First-principles data

Formula	Space group	System	Method	Result
Al3B3N3SbP2	P31m, #157	(0001) plane strained biaxially by -0.75%	evGW0@PBEsol	calculated electronic band gap 1.4 eV
Ba2Bi2O5	Ima2, #46	-	PBEsol	hole conductivity effective mass (directional harmonic mean) 0.212 m_e; median energy of optical excitations 5.053 eV